Simulation summary

- NbMoN₂ in No. 187, under 5 GPa pressure: GGA-PBEsol atomic volume 10.0 Å^3/atom
- Ba₂YTaO₆ in No. 123, +2% strain applied along the [110] axis: CHGNet 0.3.0 (machine-learned potential) atomic volume 15.9 Å^3/atom